{"compound": "NH₂/NH-terminated amorphous Si₃N₄ (4.3 NH₂/nm², 4.3 NH/nm²)", "system": "reaction Mo(CO)6 → Mo(CO)5* + CO at a full inhibitor layer of trichloro(propyl)silane (bound by Si(nPr)Cl3 + H* → SiC3H7Cl2* + HCl; 2.6 per nm²), 1.16 nm² of surface per supercell", "method": "r²SCAN+rVV10", "remark": "one patch of a glass that a learned potential made; the slab has a lower form", "TS bond length of the reacting Mo–N pair [Å]": 2.85, "TS bond length of the reacting Mo–C pair [Å]": 3.01}